| Formula | Space group | System | Method | Remark | Result |
|---|---|---|---|---|---|
| In-Ga-O in the amorphous phase (In:Ga at. ratio 1:1) | - | O atom (bonded to 3 In and 1 Ga; 2.74 Å from the defect) at an O vacancy holding one H (charge +1; as H on metal; the missing O was bonded to 3 In and 1 Ga; nearest metals Ga at 1.9 Å, In at 2.2 Å, In at 2.5 Å, In at 2.8 Å and In at 3.2 Å) | r2SCAN | such values missed their lab check; a learned potential made the glass | ¹⁷O C_Q -1.38 MHz; electric field gradient asymmetry parameter 0.86 |
| low-density non-crystalline InGaZnO4 (mass density 5.24 g/cm³) | - | In atom (with a share of the trapped electrons; neighbours O at 2.10, 2.25, 2.26 and 2.30 Å; nearest metal In at 2.74 Å; 1.98 Å from the defect) at an O vacancy holding one H (charge -1; as H on metal; the missing O was bonded to 2 In and 1 Ga; nearest metals In at 1.6 Å, In at 2.0 Å, In at 2.9 Å, In at 3.5 Å and Ga at 3.5 Å) | r2SCAN | a learned potential made the glass; metals trap two of the electrons, and in HSE06 such forms are almost never as stable as charge +1 | s-electron gain inside the atomic sphere vs. the same atom with no defect 0.11 |
| pristine Cu(111) | - | ordered monolayer of the sulfonic acid C18H38O3S (R-SO3H → RSO3* + ½ H2, R = octadecyl), coverage 5.21 molecules nm⁻², 2 per surface cell | optB88-vdW on rev-vdW-DF2 geometries | this kind of calculation missed its lab check; such changes were mostly too negative; noisy by about 0.05 eV | overlayer-induced change in work function ΔW -0.54 eV |
| diamond cubic Si | Fd-3m | vacancy of Si next to interstitial O, in its lowest form at each charge | HSE06 | - | ε(0/-1) − E_VBM at ΔV/V = -1.5% (hydrostatic) 0.943 eV; ε(0/-1) − E_VBM at ΔV/V = +1.5% (hydrostatic) 0.871 eV; Ev-referenced 0/-1 charge-state transition energy at +2% biaxial strain in the (001) plane, most favourable orientation 0.741 eV; (0/-1) charge transition level above the VBM at -1% strain under uniaxial stress along [110], most favorable defect orientation 0.844 eV; (0/-1) charge transition level above the VBM at +1% strain under uniaxial stress along [110], most favorable defect orientation 0.866 eV |
| In-Zn-O in the amorphous phase (In:Zn at. ratio 1:2) | - | Zn atom (bonded to 4 O; 2.71 Å from the defect) at interstitial H (charge -1; as a hydroxyl; nearest metals Zn at 2.5 Å, Zn at 2.5 Å, Zn at 2.7 Å, In at 2.9 Å and Zn at 3.1 Å) | r2SCAN | not checked against measurements; a learned potential made the glass; it may ionize in a larger cell; metals trap two of the electrons, and in HSE06 such forms are almost never as stable as charge +1; includes a lasting rearrangement of the glass; without the cell's charged background, about 0.2 eV higher per unit of positive charge; with the core hole its sign may differ | ΔEB(Zn 1s, initial state) with respect to the pristine-film Zn average -0.23 eV; initial-state ΔBE(Zn 1s) vs. the same atom without the defect -0.14 eV |
| (In, Sb) co-doped anatase TiO2 (2 In_Ti + 2 Sb_Ti in 8 f.u.) | - | most stable configuration found, fully relaxed cell, P2221 symmetry, ideal anatase axes with a ≤ b | LDA | the same calculation in PBEsol on the r2SCAN+rVV10 structure missed its lab check | ε∞,aa 5.07; bb component of the electronic dielectric tensor 5.07; ε∞ along c 5.07 |
| OH-terminated monoclinic HfO2(-111) (2.3 terminal and 2.3 bridging OH nm⁻²) | - | reaction HfCl4 → HfCl3* + Cl*, surface cell area 1.31 nm², p = 10 Pa | transition-state theory on ωB97M-V//r2SCAN+rVV10 | r2SCAN+rVV10 missed its lab check on sticking probabilities; a higher saddle may lie on the way; other bonds change too | log10[k(250 °C)/s⁻¹] for the adsorbed precursor state reacting 9.1 |
| Pd(100) with one top-layer Pd atom replaced by Mg | - | - | rev-vdW-DF2 | - | vertical position of Mg above the clean surface's outermost atoms 0.10 angstrom; Mg displacement from the ideal lattice site 0.10 angstrom; nearest-neighbor Mg–Pd distance 2.77 angstrom; net charge on magnesium (Bader partitioning) 1.44 e; maximum host-atom displacement 0.05 angstrom |
| 0.5 ML O(3-fold hollow)/Mo(110)-(2×1) | - | C atom (bonded to H, O and C, and to 2 Mo of the surface) of intact adsorbed butanal, adsorption density 0.89 nm⁻² | r2SCAN on r2SCAN+rVV10 geometries | - | ground-state QTAIM charge of C 0.18 e; Bader charge on core-ionised C, counting the hole's positive charge -0.63 e; Bader electrons gained by the adsorbate upon core-hole creation (overestimates the charge transfer) 0.74 |
| TiN(001)/amorphous HfO2/TiN(001) with an excess of 5.2 O atoms nm⁻² | - | added Si atom (bonded to 5 O at 1.66 to 1.80 Å; 3.1 Å into the amorphous HfO2 from the electrode's outer plane) at Si on Hf's site (3.1 Å into the amorphous HfO2 from the electrode's outer plane) in a stack | r2SCAN ΔSCF | atoms' shifts narrowly missed their lab check; one small model of the interface; the stack has a lower, rebuilt form; the oxide's binding energies are probably too high | Si 2p core-level binding energy referenced to EF and calibrated against one experimental peak 102.74 eV |
| O-vacancy defect near the interface between GeO2 and Ge(001) | - | layer: amorphous GeO2, distance from interface 2: 0.1 Å, bonded atoms: 2 Ge | TASK | one site in one model; a metastable level in HSE06; the same calculation in HSE06 missed its lab check | defect level (-1/-2) above EV of germanium 0.71 eV |
| the gas-phase dissociation RuH(CO)⁻ → Ru(CO) + H⁻ | - | - | ωB97M-V//ωB97X-D3(BJ) | not checked against measurements; a ground state's spin is unsure | dissociation energy D_0 3.04 eV |
| GaF3 in the amorphous phase | - | reaction Ga* + F* + SiCl4(g) → GaCl* + SiFCl3(g) at a top Ga atom (originally bonded to 5 F), A = 1.39 nm² per surface cell | RPBE//r2SCAN+rVV10 | not checked against measurements; one site of one small amorphous model | ΔE_uptake of the ligand -0.79 eV |
| bare RuAl(110) | - | surface Ru atom (bonded to 6 Al and 4 Ru, and to Cl of the adsorbate; 0.1 Å above the adsorbate-free surface's top heavy atom; one of 5 alike) beside reacted TiCl4 (split into Cl3Ti (on Al and Ru) and Cl (on Al and Ru)), coverage 1.00 per nm² | RPBE ΔSCF on r2SCAN+rVV10 geometries | its lab check passed, but had no case like this; its calibration, in a metal, may not carry over; other products may be lower | Ru 3d5/2 core-level binding energy relative to EF (calibrated against one experimental peak) 278.67 eV |
| wurtzite AlN alloyed with Ca and Ti at 4.17% and 4.17% of the cation sites, respectively | - | cell relaxed to zero stress, single Al44Ca2Ti2N48 SQS, lowest-energy polarization inversion path found with no imposed uniformity, 48 f.u. | r2SCAN+rVV10 | - | transition-state cell volume normalized per cation site 21.76 Å^3; axial ratio c/a at the transition state 1.606; computed Eg (at the transition state) 2.80 eV |
| monoclinic zirconium dioxide | - | pair made of the F interstitial and the H interstitial, charge -1, spin 1/2, about C1 symmetry, nucleus: Zr with 7 O at 2.06 to 2.23 Å, 3.42 Å from the atom with the most spin | DD-PBE0 on HSE06 geometries | hardly checked against measurements for such a metal; this charge is never the stable one; the orbital term is left out, and may be large; the isotropic part lacks core polarization | b(⁹¹Zr) (axial hf coupling, A∥ = a + 2b) 0.99 MHz |
| reaction Ti(N(CH3)2)2Cl* + Al(CH3)2Cl2* → Ti(N(CH3)2)2(CH3)Cl* + Al(CH3)Cl2* on Al-terminated γ-TiAl(110) | - | - | r2SCAN+rVV10//rev-vdW-DF2 | the same calculation in rev-vdW-DF2 missed its lab check; the energy of spin polarization is rev-vdW-DF2's; the program warned about an electronic state; close to its periodic image, so may depend on the cell's size; only an estimate, as no saddle converged; the slab's lower magnetic state isn't used | activation energy relative to the separately adsorbed reactants 1.09 eV |
| one Zn atom on defect-free freestanding single-layer 1T-HfSe2 | - | - | RPBE on r2SCAN+rVV10 geometries | the same calculation in r2SCAN+rVV10 missed its lab check; may not be converged | energy at the penetration transition state, referenced to the free atom 2.90 eV |
| fluorinated rutile GeO2(110), with 5.6 terminal F and 5.6 bridging F per nm² | - | etch step *GeF2 + HF(g) → *GeF2-F + H (on 1 O) (HF splitting its H-F bond), at a site with one Ge that starts bonded to O at 1.84, O at 1.84, O at 1.86, O at 1.86, F at 1.92 and F at 1.92 Å, 1.07 nm² cell | r2SCAN+rVV10 | not checked against measurements; sensitive to the slab's thickness | E_ads of the reactant (negative if bound) -0.36 eV |
| Si2ON2 | Cmc21 | Cu on Si's site, with the pure elements as reservoirs | HSE06 | not checked against measurements | midgap formation energy 6.54 eV; stable charge state q at midgap EF -2 e; formation energy (charge +1, Fermi level at VBM) 8.82 eV; formation energy (charge 0, Fermi level at VBM) 9.39 eV; formation energy (charge -1, Fermi level at VBM) 10.53 eV; formation energy (charge -2, Fermi level at VBM) 13.14 eV |
| OH-terminated amorphous Al2O3 (7.2 OH nm⁻²) | - | H2 adsorbed on a full inhibitor layer of acetic acid (bound by AcOH + OH* → C2H3O2* + H2O; 5.4 per nm²), slab cell with a surface area of 1.11 nm² | transition-state theory on ωB97M-V//r2SCAN+rVV10 | r2SCAN+rVV10 missed its lab check on layers' densities and losses; one patch of a glass that a learned potential made; the reference surface relaxed to a lower form; the slab has a lower form | lg(k_des/s⁻¹), molecular desorption, T = 150 °C 12.7; lg(k_des/s⁻¹), molecular desorption, T = 250 °C 12.8; lg(k_des/s⁻¹), molecular desorption, T = 350 °C 12.8; lg(k_des/s⁻¹), molecular desorption, T = 450 °C 12.8 |
| solid Ti(C12H26N2O2)(OiPr)2 (C12H26N2O2 has SMILES CN(CCN(C)CC(C)(C)[O-])CC(C)(C)[O-]) | - | molecular crystal, space group P-1, Z = 2 in the primitive cell | rev-vdW-DF2 | this method missed its lab check on differences between like compounds; this functional's sublimation energies depend on the pseudopotentials | ΔE_sub (static, no vibrations) 123.0 kJ/mol; sublimation enthalpy at 298 K, estimated as the static lattice energy magnitude minus 2RT 118.0 kJ/mol; negative of the intermolecular lattice energy 125.8 kJ/mol; molecular relaxation energy (gas-phase minimum minus isolated molecule at its crystal geometry) -2.8 kJ/mol |
| (In, Mo) co-doped anatase TiO2 (2 In_Ti + 1 Mo_Ti in 8 f.u.) | - | most stable configuration found, fully relaxed cell, P1 symmetry, ideal anatase axes with a ≤ b | PBEsol on r2SCAN+rVV10 geometries | not checked against measurements | average BEC of Ti along a 6.02 e; ⟨Z*bb⟩ of Ti 6.33 e; average dynamical effective charge of titanium in the c direction 5.10 e; average BEC of In along a 4.10 e; ⟨Z*bb⟩ of In 3.90 e; average dynamical effective charge of indium in the c direction 3.87 e |
| bare Ru(0001) surface | - | p-toluidine adsorbed, slab cell with a surface area of 1.01 nm² | optB88-vdW//r2SCAN+rVV10 | not checked against measurements | energy change on adsorption of the intact molecule (negative if bound) -2.86 eV |